DFT results

MgZnO2 (P3m1) ((10-10) plane strained biaxially by -2%) was studied in DFT (r2SCAN), where its static εr equals 15.